First-principles data

[DFT-r2SCAN] H interstitial in amorphous In-La-O (In:La = 5:1), charge: -1, H–In bonds: 1.80 Å and 2.22 Å, nearest O to H: 2.74 Å (remark: a learned potential made the glass; this method's wavenumbers just missed their lab check): highest harmonic wavenumber of H = 1497 cm-1, Bader charge of H = -0.44 e
[DFT-r2SCAN] V_O+H complex in a-InSnO with In:Sn = 1:1, +1 charge state, H coordinated to two Sn (1.84, 2.19 Å) and one In (2.32 Å), nearest O 2.50 Å from H (remark: a learned potential made the glass; this method's wavenumbers just missed their lab check): highest harmonic wavenumber of H = 1531 cm-1, Bader charge of H = -0.51 e
[DFT-r2SCAN] H_i defect in amorphous In-Mg-Zn oxide, cation ratio In:Mg:Zn = 3:1:2, charge: -1, H–In bonds: 1.78 Å and 1.81 Å, nearest O to H: 2.44 Å (remark: a learned potential made the glass; this method's wavenumbers just missed their lab check): highest harmonic wavenumber of H = 1936 cm-1, Bader charge of H = -0.44 e
[DFT-r2SCAN] H interstitial in amorphous Sn-Zn-O (Sn:Zn = 1:2), charge: -1, H–Zn bonds: 1.63 Å and 1.78 Å, nearest O to H: 2.45 Å (remark: a learned potential made the glass; this method's wavenumbers just missed their lab check): highest harmonic wavenumber of H = 1585 cm-1, Bader charge of H = -0.45 e